With DFT-PBEsol, we obtain for In2Al5As4Sb3 (R3m) (-0.75% axial strain in the [0001] direction) an energy relative to the unstrained cell of 0.477 meV/atom and a uniaxial stress, positive in tension of -0.735 GPa. Calculations on Zr3W2 (I4/mmm) (+0.8% uniaxial strain along [001]) with MACE-MPA-0 (machine-learned potential) yield an energy relative to the unstrained cell of 0.386 meV/atom and a uniaxial stress, positive in tension of 0.830 GPa. Calculations on CuAl6 (I4/mmm) (ε_biax = -1.5% in the (001) plane) with EAM (force field) yield an energy relative to the unstrained cell of 2.643 meV/atom and a mean in-plane stress, positive in tension of -1.952 GPa. Calculations on Sr4Zr3O10 (I4/mmm) ([100] axis strained by +3%, remaining dimensions unchanged) with SevenNet-l3i5+D3(BJ) (machine-learned potential) yield an energy relative to the unstrained cell of 11.24 meV/atom and a uniaxial stress, positive in tension of 7.616 GPa. Calculations on Ag2Li2TiS4 (I-42m) ([001] axis strained by +2%, remaining dimensions unchanged) with PET-OMat-S (machine-learned potential) yield an energy relative to the unstrained cell of 1.319 meV/atom and a uniaxial stress, positive in tension of 0.979 GPa. With MACE-MPA-0 (machine-learned potential), we obtain for Y2AgCd (P4/mmm) (+1.2% biaxial strain in the (001) plane) an energy relative to the unstrained cell of 1.617 meV/atom and a mean in-plane stress, positive in tension of 0.861 GPa. Calculations on cadmium selenide (P42/mnm) (ε_biax = +3% in the (100) plane) with DFT-r2SCAN (remark: doubtful: two programs disagree under PBEsol) yield an energy relative to the unstrained cell of 6.189 meV/atom. Calculations on C10H12N2O8S2 (P-1) (+2% biaxial (001) strain at constant perpendicular cell length) with PET-OMat-S+D3(BJ) (machine-learned potential) yield an energy relative to the unstrained cell of 0.889 meV/atom and a mean in-plane stress, positive in tension of 0.607 GPa. With mBEEF, we obtain for Hf3Ga2 (P4/mbm) (ε_biax = +2% in the (001) plane) (remark: doubtful) an energy relative to the unstrained cell of 4.404 meV/atom. With DFT-PBEsol, we obtain for CsUO3Br (P21/m) (+3% axial strain in the [010] direction) an energy relative to the unstrained cell of 5.101 meV/atom and a uniaxial stress, positive in tension of 2.261 GPa. With MACE-MPA-0 (machine-learned potential), we obtain for α-Sr2VO4 (I4/mmm) (-0.5% biaxial strain in the (100) plane) an energy relative to the unstrained cell of 0.385 meV/atom and a mean in-plane stress, positive in tension of -0.902 GPa. With rVV10, we obtain for C7H8N4S (P21) (ε_biax = -2% in the (001) plane) (remark: doubtful: the cell isn't fully relaxed) an energy relative to the unstrained cell of 0.675 meV/atom and a mean in-plane stress, positive in tension of -0.641 GPa.